r2SCAN+rVV10 run on perovskite (BaZrO₃)_8 cell with 1 H inserted interstitially and Ga occupying 1 of the Zr positions, Pm-symmetry configuration, lowest in energy of those found, stress σ = 0, pseudocubic directions with c ≥ b ≥ a (remark: not checked against measurements; its symmetry isn't settled; includes local shifts around the defects) finished: mean polar displacement of Zr along a = 0.006 Å, mean polar displacement of Zr along b = 0.000 Å, mean polar displacement of Zr along c = 0.028 Å, ionic polarization from formal charges = 0.8 μC/cm²